DFT-r2SCAN run on a-SiO2 with 1.4 free OH/nm², one impact of a neutral 50 eV Ar atom, incident at 75° from the normal, on a line that passes 1.09 Å from O 0.7 Å below the top and 0.87 Å from Si 1.7 Å below the top, slab at 0 K (remark: not checked against measurements; one trajectory, not a mean; a learned potential made the glass) finished: lasting energy change (of the relaxed slab and whatever left it, at rest, over the untouched slab and the free projectile) = 2.28 eV
PBEsol on rescaled r²SCAN geometries run on NbP in No. 109, free-standing (112) nanofilm (thickness 1.75 nm), 16 atomic layers, unlike faces with the top one Nb-terminated (remark: this method missed its lab check on elements' work functions) finished: work function (mean of the top and bottom faces) = 4.14 eV
binary-encounter-Bethe (BEB) theory on G0W0 levels//ωB97X-D3(BJ) run on gaseous C6H6, name: benzene (remark: not checked against measurements) finished: electron-impact ionization rate coefficient (Maxwellian electrons, kT = 2 eV) = 4.6e-16 m³/s, electron-impact ionization rate coefficient (Maxwellian electrons, kT = 3 eV) = 3.4e-15 m³/s, electron-impact ionization rate coefficient (Maxwellian electrons, kT = 5 eV) = 2e-14 m³/s, electron-impact ionization rate coefficient (Maxwellian electrons, kT = 10 eV) = 1e-13 m³/s
LAK on r²SCAN geometries run on amorphous In-Ga oxide (In:Ga = 1:1), O atom (bonded to 1 In and 2 Ga; 2.74 Å from the defect) at interstitial H (charge -1; as a hydroxyl; nearest metals Ga at 2.4 Å, In at 2.5 Å, In at 2.6 Å, Ga at 2.6 Å and Ga at 2.8 Å) (remark: such values missed their lab check; a learned potential made the glass; it may ionize in a larger cell; metals trap two of the electrons, and in HSE06 such forms are almost never as stable as charge +1; includes a lasting rearrangement of the glass) finished: quadrupole coupling C_Q of ¹⁷O = 4.61 MHz
RPBE//rev-vdW-DF2 run on reaction Co(tmeda)Cl2* + H* → Co(tmeda)Cl* + HCl* on Co/Si-terminated CoSi2(110), tmeda: tetramethylethylenediamine (remark: the path's real top is probably higher; probably too high; only an estimate, as no saddle converged) finished: activation barrier from the separately adsorbed reactants = 0.34 eV
ωB97M-V/SMD//B3LYP-D4 run on Si–N bond cleavage in Si(NHSiH3)2(NH2)-NHSiH3 (silicon nitride cluster model) via acid hydrolysis with aqueous H3O⁺, 3 further explicit waters, etchant at 1 mol/L, associative path (remark: this method missed its lab check) finished: Gibbs energy of the third intermediate relative to the separated reactants (adduct, 25 °C) = -17.6 kJ/mol, Gibbs energy of the fourth intermediate relative to the separated reactants (adduct, 25 °C) = -24.2 kJ/mol
HSE06 on r²SCAN geometries run on amorphous mixed oxide of indium, gallium and zinc in the atomic proportions 2:1:3, Zn atom (neighbours O at 1.93, 1.96, 2.00 and 2.01 Å; nearest metal Zn at 2.77 Å; 2.16 Å from the defect) at an O vacancy (charge +2; the missing O was bonded to 2 Ga and 2 Zn; nearest metals Ga at 2.1 Å, Zn at 2.2 Å, Zn at 2.4 Å, Ga at 2.4 Å and Zn at 3.2 Å) (remark: such values missed their lab check; a learned potential made the glass) finished: quadrupole coupling C_Q of ⁶⁷Zn = 23.9 MHz, field-gradient asymmetry η = 0.30
DFT-HSE06 run on V_O in amorphous In-Ta-O (In:Ta = 5:1 at. ratio), mean over sites (remark: a learned potential made the glass; probably too shallow; leaves out levels buried in the valence band, so may be too shallow; some of its traps are shallow in r2SCAN, and may ionise in a larger cell) finished: filled Kohn-Sham defect level relative to the conduction band minimum (charge 0) = -1.25 eV
rev-vdW-DF2 run on bare monoclinic HfO2(001) substrate, ordered monolayer of the thiol C7H8S (R-SH → RS* + H*, R = benzyl, H* on a surface anion), 2.53 molecules per nm², 2 per cell (remark: not checked against measurements; the surface may rebuild to a lower form; includes a rearrangement of the surface) finished: reaction energy per molecule (from the uncoated surface and the gas, negative if favourable) = -1.99 eV, reaction energy per area (from the uncoated surface and the gas, negative if favourable) = -5.0 eV/nm²
PBE0-D3(BJ)/SMD//B3LYP-D4 run on the aqueous oxidation of the In-As bond of In(OH)2(H2O)-AsH2 (a cluster model of InAs) by Cl2, 3 further explicit waters, etchant at 1 mol/L, multistep oxidation (remark: this method missed its lab check; no saddle was found, so a constrained structure stands in for it; in ωB97M-V/SMD it lies below a neighboring minimum, so is no barrier from that side; includes the metal's uptake of water; the metal may hold too few waters) finished: Gibbs energy of the first transition state relative to the separated reactants (In-Cl forms, As-Cl forms and Cl-Cl breaks, 25 °C) = -5.5 kJ/mol
LAK on r²SCAN geometries run on CdS:Ga (wurtzite, P6₃mc) with Ga replacing 2.78% of the Cd atoms (5.5×10²⁰ cm⁻³), periodic array of neutral dopants, at the undoped r2SCAN+rVV10 lattice, no spin-orbit coupling (remark: not checked against measurements) finished: theoretical band gap of the undoped host = 2.007 eV
r²SCAN+rVV10 run on β-Si3N4(0001) surface with 6.0 NH2/nm² and 6.0 NH/nm², reaction N-H* + SnMe4 → N-SnMe3* + CH4 (first ligand exchange), 1.50 nm² cell (remark: charges from the smooth valence density) finished: Bader charge of the reacting N atom at the transition state = -1.71 e, Bader charge of the reacting H atom at the transition state = 0.44 e, Bader charge of the reacting Sn atom at the transition state = 1.71 e, Bader charge of the reacting C atom at the transition state = -0.41 e
RPBE run on Al2SiO5/GaN(0001) interface with a nearby oxygen vacancy, 0.8 Å into the amorphous Al2SiO5 from interface 1, the Ga face, (0001), of GaN against Al2SiO5, total charge 0, reaction: the O vacancy + H2 → 2 H on its cations (remark: one path at one site in one model; not checked against measurements) finished: energy of the transition state relative to the neutral site alone and H2 in the gas = 1.77 eV, energy of the final state relative to the neutral site alone and H2 in the gas = 0.56 eV
DFT-r2SCAN run on amorphous mixed oxide of indium, gallium and zinc in the atomic proportions 3:1:1, O atom (bonded to 3 In and 1 Zn; 2.83 Å from the defect) at interstitial H (charge -1; as a hydroxyl; nearest metals In at 2.3 Å, Zn at 2.3 Å, Zn at 2.6 Å, In at 2.7 Å and In at 2.8 Å) (remark: not checked against measurements; a learned potential made the glass; it may ionize in a larger cell; metals trap two of the electrons, and in HSE06 such forms are almost never as stable as charge +1; without the cell's charged background, about 0.2 eV higher per unit of positive charge; with the core hole its sign may differ) finished: initial-state O 1s binding-energy shift (relative to its element's mean in the defect-free film) = -0.23 eV, initial-state O 1s binding-energy shift (relative to the same atom without the defect) = -0.21 eV
DFT-r2SCAN run on atomic Ir incorporated interstitially in silicon-rich a-SiN:H ([H] = 13 at.%), charge -1, mean over cells' lowest sites (remark: the glass is a bond-switching model) finished: net spin moment = 0.0 μB
DFT-r2SCAN run on monoclinic ZrO2 in P21/c, Sb on Zr's site, net spin 1 μB at charge 0 and 0 μB at charge -1 (remark: one charge is never the lowest (negative U); such values missed their lab check) finished: emission width at 0 K (electron capture at charge 0) = 0.54 eV
r²SCAN+rVV10//rev-vdW-DF2 run on Si3H8* + F* -> SiH3SiH2SiH2* + HF* on Si/Ti-terminated C54 TiSi2 (131) (lattice parameters a < b < c) (remark: the same calculation in rev-vdW-DF2 missed its lab check; only an estimate, as no saddle converged; further bonds break past the saddle) finished: activation barrier from the separately adsorbed reactants = 2.14 eV
DFT-r2SCAN run on amorphous mixed oxide of indium, gallium and zinc in the atomic proportions 2:1:2, hydroxyl's H at interstitial H (charge -1; with two electrons trapped on metals) (remark: such values missed their lab check, which had only other elements; a learned potential made the glass; most sites may ionize in a larger cell; some sites aren't minima in HSE06; most sites include a lasting rearrangement of the glass; most sites are probably less stable than at charge +1) finished: size of the quadrupole coupling C_Q of ²H (mean over 30 sites) = 0.234 MHz, size of the quadrupole coupling C_Q of ²H (lowest of 30 sites) = 0.141 MHz, size of the quadrupole coupling C_Q of ²H (highest of 30 sites) = 0.310 MHz, scatter (1σ) of the size of the quadrupole coupling C_Q of ²H (over 30 sites) = 0.048 MHz, size of the quadrupole coupling C_Q of ²H (mean over the 3 sites where its O is bonded to 2 In) = 0.262 MHz, size of the quadrupole coupling C_Q of ²H (mean over the 3 sites where its O is bonded to 2 In and 1 Ga) = 0.198 MHz
DFT-HSE06 run on B-Ta2O5, cobalt interstitial, with the pure elements as reservoirs (remark: a lower state may be missing; an unsure finite-size correction; a hybrid suits this metal reservoir poorly; not checked against measurements) finished: formation energy with Fermi level at valence band top (charge +5) = -8.85 eV
r²SCAN+rVV10 run on pristine rutile GeO2(110), etch step *GeF + HF(g) → *GeF-F + H (on 1 O) (HF splitting its H-F bond; once the site has reacted with 1 HF), 1.07 nm² cell (remark: sensitive to the slab's thickness) finished: zero-point correction to the adsorption energy before reaction = 0.09 eV
RPBE//r²SCAN+rVV10 run on α-Al2O3(0001), hydroxylated, 15.3 bridging OH groups/nm², reaction O-H* + SiMe3(OEt) → O-SiMe3* + EtOH (first ligand exchange), 1.37 nm² cell (remark: r2SCAN+rVV10 missed its lab check on barriers; the path ends above the lowest product, and the step's own rise may be far lower) finished: overall barrier (largest rise from any state to a later one, desorption included) = 2.33 eV
PBEsol on HSE06 geometries run on C in No. 227, arsenic–nitrogen defect pair (As_C–N_C), charge +1, spin 1/2, about Cs symmetry, nucleus: C with 3 C at 1.48 to 1.49 Å, with the most spin finished: isotropic ¹³C hyperfine coupling a = 120 MHz, axial ¹³C hyperfine coupling b (A∥ = a + 2b) = 62.9 MHz, net spin on the atom (in its Voronoi cell) = 0.526 electrons
r²SCAN with a full core hole run on amorphous In-Ga-Zn oxide (In:Ga:Zn = 1:2:1), mean spectrum of 64 random O atoms, defect-free, 1 eV broadening, energy scale calibrated to ZnO's measured peak (remark: not checked against measurements; a learned potential made the glass) finished: peak cross-section of the O K-edge absorption (the only peak) = 0.97 Mb
ωB97M-V//ωB97X-D3(BJ) run on unimolecular decomposition of the isolated, weakly bound W(C2H4)(CO)5⁻ complex to W(CO)5⁻ and C2H4 (remark: not checked against measurements) finished: dissociation energy at 0 K = 0.03 eV